First-principles data

Crystal  Space group  Case  Theory  Remark  Result
HfO2  Pca21  interstitial P  r2SCAN with HSE06 band edges  a lower state may be missing  zero-phonon line (ZPL) for hole capture at q = -1 3.32 eV; structural relaxation energy after a defect of charge -1 captures a hole 1.38 eV; emission FWHM at 300 K for hole capture in charge state -1 0.69 eV
h-BN  P63/mmc  W on B's site  HSE  -  zero-phonon line (ZPL) for hole capture at q = 0 3.07 eV; structural relaxation energy after a defect of charge 0 captures a hole 0.79 eV; mean phonon energy ħω for hole capture at q = 0 97 meV; Huang–Rhys factor S (lower bound, hole capture, q = 0) 8.1; classical barrier for nonradiative hole capture in charge state 0 1.66 eV; vertical emission energy for radiative hole capture by the 0 state 2.29 eV
3R-MoS2  R3m  interstitial H  HSE  a lower state may be missing; a charge may not be stable; not checked against measurements  zero-phonon line (ZPL) for hole capture at q = 0 0.93 eV; structural relaxation energy after a defect of charge 0 captures a hole 0.67 eV
beta-Si3N4  P63/m  La on Si's site  HSE  not checked against measurements  ZPL energy for electron capture by the 0 charge state 3.94 eV; relaxation energy E_rel (electron capture, initial charge 0) 0.94 eV; mean phonon energy ħω for electron capture at q = 0 99 meV; Huang–Rhys factor S (lower bound, electron capture, q = 0) 9.5; classical NMP barrier (e⁻ capture, initial charge state 0) 2.40 eV; luminescence band maximum for radiative capture of an electron by the defect with charge 0 3.00 eV
HfZrO4  Cmmm  Bi on Hf's site  r2SCAN with HSE06 band edges  this method missed its lab check on levels  ZPL energy for electron capture by the +1 charge state 3.27 eV; relaxation energy E_rel (electron capture, initial charge +1) 1.14 eV; mean phonon energy ħω for electron capture at q = +1 80 meV; Huang–Rhys factor S (lower bound, electron capture, q = +1) 14.2; classical NMP barrier (e⁻ capture, initial charge state +1) 1.00 eV; photoluminescence linewidth at 300 K for recombination of a conduction-band electron with the defect in charge state +1 0.74 eV
4H-CSi  P6_3mc  Cd-for-C substitution, Wyckoff 2b site, 4-fold coordinated by Si, mean neighbour distance 1.88 Å  DD-RSH-CAM  -  ZPL energy for electron capture by the +2 charge state 1.75 eV; relaxation energy E_rel (electron capture, initial charge +2) 0.23 eV; mean phonon energy ħω for electron capture at q = +2 76 meV; Huang–Rhys factor S (lower bound, electron capture, q = +2) 3.1; classical NMP barrier (e⁻ capture, initial charge state +2) 2.45 eV; luminescence band maximum for radiative capture of an electron by the defect with charge +2 1.51 eV
cubic O3Y2  -  Cl-for-O substitution  HSE  a lower state may be missing; this method missed its lab check on levels  zero-phonon line (ZPL) for hole capture at q = 0 4.87 eV; structural relaxation energy after a defect of charge 0 captures a hole 1.21 eV; mean phonon energy ħω for hole capture at q = 0 52 meV; Huang–Rhys factor S (lower bound, hole capture, q = 0) 23.4; classical barrier for nonradiative hole capture in charge state 0 2.78 eV; vertical emission energy for radiative hole capture by the 0 state 3.66 eV
2H-S2W  -  Mg-for-W substitution  r2SCAN+rVV10 with HSE06 band edges  -  zero-phonon line (ZPL) for hole capture at q = -2 0.95 eV; structural relaxation energy after a defect of charge -2 captures a hole 0.04 eV; emission FWHM at 300 K for hole capture in charge state -2 0.11 eV
monoclinic O2Zr  P2_1/c  Co at an interstitial site  r2SCAN with HSE06 band edges  a lower state may be missing  zero-phonon line (ZPL) for hole capture at q = +1 3.06 eV; structural relaxation energy after a defect of charge +1 captures a hole 1.09 eV; mean phonon energy ħω for hole capture at q = +1 63 meV; Huang–Rhys factor S (lower bound, hole capture, q = +1) 17.5; classical barrier for nonradiative hole capture in charge state +1 0.89 eV; emission FWHM at 300 K for hole capture in charge state +1 0.67 eV
ZrSiO4  I41/amd  interstitial Li  HSE  a lower state may be missing; this method missed its lab check on levels  zero-phonon line (ZPL) for hole capture at q = 0 5.77 eV; structural relaxation energy after a defect of charge 0 captures a hole 0.89 eV; mean phonon energy ħω for hole capture at q = 0 92 meV; Huang–Rhys factor S (lower bound, hole capture, q = 0) 9.7; classical barrier for nonradiative hole capture in charge state 0 6.73 eV; vertical emission energy for radiative hole capture by the 0 state 4.89 eV
ferroelectric LiNbO3  -  W-for-Nb substitution  r2SCAN with HSE06 band edges  -  zero-phonon line (ZPL) for hole capture at q = 0 4.23 eV; structural relaxation energy after a defect of charge 0 captures a hole 0.63 eV; mean phonon energy ħω for hole capture at q = 0 58 meV; Huang–Rhys factor S (lower bound, hole capture, q = 0) 10.8; classical barrier for nonradiative hole capture in charge state 0 5.15 eV; emission FWHM at 300 K for hole capture in charge state 0 0.50 eV
rhombohedral O6Pb2TiZr  R3m  Hf-for-Pb substitution, at the 3a Wyckoff position with 9 O nearest neighbours, average distance 2.77 Å  r2SCAN with HSE06 band edges + a polaron self-interaction correction  a lower state may be missing  zero-phonon line (ZPL) for hole capture at q = +1 3.17 eV; structural relaxation energy after a defect of charge +1 captures a hole 0.83 eV; mean phonon energy ħω for hole capture at q = +1 74 meV; Huang–Rhys factor S (lower bound, hole capture, q = +1) 11.1; classical barrier for nonradiative hole capture in charge state +1 1.66 eV; emission FWHM at 300 K for hole capture in charge state +1 0.62 eV
GeSi3  P-4m2  Re on Si's site, an ordered alloy, on the 1c site with 4 Si neighbours at a mean 2.36 Å  HSE  this method missed its lab check on levels  ZPL energy for electron capture by the 0 charge state 0.60 eV; relaxation energy E_rel (electron capture, initial charge 0) 0.06 eV; luminescence band maximum for radiative capture of an electron by the defect with charge 0 0.54 eV; photoluminescence linewidth at 300 K for recombination of a conduction-band electron with the defect in charge state 0 0.13 eV
alpha-Al2O3  -  Bi-for-Al substitution  DD-RSH-CAM  a charge may not be stable  ZPL energy for electron capture by the +1 charge state 5.90 eV; relaxation energy E_rel (electron capture, initial charge +1) 1.33 eV; mean phonon energy ħω for electron capture at q = +1 94 meV; Huang–Rhys factor S (lower bound, electron capture, q = +1) 14.2; classical NMP barrier (e⁻ capture, initial charge state +1) 3.92 eV; luminescence band maximum for radiative capture of an electron by the defect with charge +1 4.57 eV
AlAs  -  Nb-for-Al substitution  DD-RSH-CAM  -  ZPL energy for electron capture by the +1 charge state 1.54 eV; relaxation energy E_rel (electron capture, initial charge +1) 0.16 eV; mean phonon energy ħω for electron capture at q = +1 39 meV; Huang–Rhys factor S (lower bound, electron capture, q = +1) 4.2; classical NMP barrier (e⁻ capture, initial charge state +1) 2.90 eV; luminescence band maximum for radiative capture of an electron by the defect with charge +1 1.38 eV
AlSb  -  C-for-Al substitution  HSE  this method missed its lab check on levels  ZPL energy for electron capture by the +1 charge state 1.03 eV
ZnTe  F-43m  interstitial Ni  DD-RSH-CAM  a lower state may be missing; this method missed its lab check on levels  ZPL energy for electron capture by the +2 charge state 2.06 eV; relaxation energy E_rel (electron capture, initial charge +2) 0.14 eV; mean phonon energy ħω for electron capture at q = +2 26 meV; classical NMP barrier (e⁻ capture, initial charge state +2) 6.36 eV; luminescence band maximum for radiative capture of an electron by the defect with charge +2 1.91 eV; photoluminescence linewidth at 300 K for recombination of a conduction-band electron with the defect in charge state +2 0.21 eV
cubic diamond (C)  -  Au at an interstitial site  DD-RSH-CAM  a lower state may be missing; not converged with the cell's size; a charge may not be stable; the guest may have taken a host atom's site; this method missed its lab check on levels  zero-phonon line (ZPL) for hole capture at q = 0 3.29 eV; structural relaxation energy after a defect of charge 0 captures a hole 1.73 eV; mean phonon energy ħω for hole capture at q = 0 42 meV; Huang–Rhys factor S (lower bound, hole capture, q = 0) 40.9; classical barrier for nonradiative hole capture in charge state 0 0.35 eV; vertical emission energy for radiative hole capture by the 0 state 1.56 eV
rutile O2Sn  P4_2/mnm  Ti at an interstitial site  r2SCAN with HSE06 band edges  a lower state may be missing; an unsure finite-size correction  zero-phonon line (ZPL) for hole capture at q = +3 2.11 eV; structural relaxation energy after a defect of charge +3 captures a hole 0.91 eV; mean phonon energy ħω for hole capture at q = +3 68 meV; Huang–Rhys factor S (lower bound, hole capture, q = +3) 13.3; classical barrier for nonradiative hole capture in charge state +3 0.40 eV; emission FWHM at 300 K for hole capture in charge state +3 0.63 eV
monoclinic Al7N8Sc  Cm  Mg-for-Sc substitution, ordered phase of the alloy  DD-RSH-CAM  a lower state may be missing; this method missed its lab check on levels  ZPL energy for electron capture by the 0 charge state 4.57 eV; relaxation energy E_rel (electron capture, initial charge 0) 0.88 eV; mean phonon energy ħω for electron capture at q = 0 73 meV; Huang–Rhys factor S (lower bound, electron capture, q = 0) 12.0; classical NMP barrier (e⁻ capture, initial charge state 0) 3.85 eV; luminescence band maximum for radiative capture of an electron by the defect with charge 0 3.69 eV
rhombohedral AlF3  -  N-for-F substitution  DD-RSH-CAM  -  ZPL energy for electron capture by the +1 charge state 9.60 eV; relaxation energy E_rel (electron capture, initial charge +1) 3.48 eV; mean phonon energy ħω for electron capture at q = +1 58 meV; Huang–Rhys factor S (lower bound, electron capture, q = +1) 60.0; classical NMP barrier (e⁻ capture, initial charge state +1) 2.68 eV; luminescence band maximum for radiative capture of an electron by the defect with charge +1 6.12 eV
monoclinic Al7BN8  Cm  C-for-B substitution, ordered phase of the alloy  HSE  this method missed its lab check on levels  zero-phonon line (ZPL) for hole capture at q = 0 3.13 eV; structural relaxation energy after a defect of charge 0 captures a hole 0.90 eV; mean phonon energy ħω for hole capture at q = 0 94 meV; Huang–Rhys factor S (lower bound, hole capture, q = 0) 9.5; classical barrier for nonradiative hole capture in charge state 0 1.38 eV; vertical emission energy for radiative hole capture by the 0 state 2.23 eV
AsGa  -  Ti-for-Ga substitution  HSE  this method missed its lab check on levels  ZPL energy for electron capture by the +1 charge state 1.09 eV; relaxation energy E_rel (electron capture, initial charge +1) 0.13 eV; mean phonon energy ħω for electron capture at q = +1 28 meV; Huang–Rhys factor S (lower bound, electron capture, q = +1) 4.7; classical NMP barrier (e⁻ capture, initial charge state +1) 1.69 eV; luminescence band maximum for radiative capture of an electron by the defect with charge +1 0.95 eV
B-O5Ta2  -  Sc-for-Ta substitution  DD-RSH-CAM  -  ZPL energy for electron capture by the -1 charge state 3.59 eV; relaxation energy E_rel (electron capture, initial charge -1) 1.85 eV; mean phonon energy ħω for electron capture at q = -1 53 meV; Huang–Rhys factor S (lower bound, electron capture, q = -1) 34.7; classical NMP barrier (e⁻ capture, initial charge state -1) 0.41 eV; luminescence band maximum for radiative capture of an electron by the defect with charge -1 1.74 eV